crystal; space group; system; theory; remark; result
CaPtGa6; P4/mmm, tetragonal; -; OFR2; doubtful: it includes the strain energy of another functional's geometry; heat of formation -0.49 eV atom⁻¹
ordered Al0.75Ga0.25PS3Se; P1, triclinic; +0.5% biaxial strain in the (001) plane; DFT (PBEsol); -; effective mass of electrons 0.73 mₑ
Li2CaAsP; Fmm2, orthorhombic; I4mm order; DFT (r2SCAN); -; calculated band-gap energy 0.00 eV
ordered Ga0.875Al0.125S; P3m1, trigonal; +2% biaxial strain in the (0001) plane; r2SCAN+D3(BJ); -; calculated minimum direct energy gap 1.726 eV
BaGe5; P6/mmm, hexagonal; -; hybrid DFT (HSE06); -; calculated band-gap energy 0.00 eV
Mn2Fe2Al7; C2/m, monoclinic; -; BEEF-vdW; -; calculated band-gap energy 0.00 eV
ScAuAl; P-62m, hexagonal; -; DFT (r2SCAN); -; average volume per atom 18.4 Å^3/atom
TiZr2S5Se; Cm, monoclinic; -0.75% biaxial strain in the (001) plane; HSE06+D3(BJ); -; calculated band-gap energy 1.15 eV